Simulation summary

crystal, space group, theory, remark, ΔHf [eV atom⁻¹]
Ga₂MgS₃Te, P1, rMS-RPBEl, -, -0.75
Cr4N, Cmmm, r²SCAN, -, 0.09
C₂Ge₂SnV₃, Pmm2, HSE, doubtful: the cell isn't fully relaxed, 0.40
AlIrNbTi, F4̄3m, DFT-LDA, not the ground state; doubtful, -0.44
HfIrNbTa, F4̄3m, r2SCAN+SOC, -, -0.49
Lu6P3TeSe2, C2/m, r²SCAN, -, -1.82
MgS₂Te₄Zn₅, P3m1, MACE-MPA-0 (machine-learned potential), -, -0.59
Cu₂O₃Sr, Pmmn, GGA-PBEsol, -, -1.38